C₃H₄EuN₄O₃ in P2₁/c by r²SCAN+rVV10 → O 2p orbital occupancy per atom 4.5, oxygen 2p band centre (filled states only, valence band top at zero) -7.96 eV, N 2p orbital occupancy per atom 3.2, nitrogen 2p band centre (filled states only, valence band top at zero) -6.74 eV, H 1s orbital occupancy per atom 0.2, hydrogen 1s band centre (filled states only, valence band top at zero) -10.16 eV
lanthanum cobalt tin oxide (La$_2$CoSnO$_6$) in P2$_1$/c by r²SCAN+U → La 5d orbital occupancy per atom 1.1, lanthanum 5d band centre (filled states only, valence band top at zero) -3.08 eV, La 4f orbital occupancy per atom 0.2, lanthanum 4f band centre (filled states only, valence band top at zero) -2.21 eV, Co 3d orbital occupancy per atom 7.2, cobalt 3d band centre (filled states only, valence band top at zero) -2.52 eV